Calculated properties

DFT (r2SCAN) gives Ca2IrPtN2 (Pmmm) a lattice parameter a of 3.711 angstrom, a unit-cell parameter b of 3.782 angstrom, a lattice parameter c of 7.139 angstrom, a density of 8.212 g/cc and a nearest-neighbor distance averaged over all atoms of 2.109 angstrom.

rVV10 gives BaMnAs (P4/nmm) (remark: without LO-TO splitting) a highest optical phonon frequency at Γ of 269 1/cm.